- Ti2W10Al3Cu (space group Fmm2, orthorhombic), +3% biaxial strain in the (001) plane: r²SCAN d_max from Cu to its first coordination shell 2.845 angstrom, ε_zz (z normal to the (001) plane) -1.726 %
- Zn4InPbSi2As8 (space group Amm2, orthorhombic), -1% uniaxial strain along [010]: r²SCAN d_max from In to its first coordination shell 2.634 angstrom, mean ε_trans 0.371 %
- C18H12N2O2 (space group C2, monoclinic): rVV10 (remark: doubtful: the cell isn't fully relaxed) V/N 9.8 Å3/atom
- Ga3AlN2As2 (space group Pm, monoclinic): LDA density of states within about 0.2 eV of the Fermi energy 0.125 states/eV per atom